First-principles data

ordered Si₀.₆₂₅Ge₀.₃₇₅ (space group P4̄3m), at 2 gigapascals by DFT-HSE06 → computed band gap 1.00 eV